Computed values

Formula	Symmetry	System	Functional	Lowest optical phonon at the zone centre (negative if imaginary) [cm⁻¹]
SnPtS2Se2	C2/m	+1.6% uniaxial strain along [001], other dimensions held	PET-MAD-S 1.6+D3(BJ) (machine-learned potential)	87.54
BaSrPdGa	R3m, no. 160	at a pressure of 4 GPa	DFT-r2SCAN	58.07
Heusler NbCo₂Al	-	+0.8% (001) biaxial strain	DFT-HSE06	208.3
TiTaWAl	F-43m, no. 216	-	PET-MAD-S 1.6 (machine-learned potential)	138.6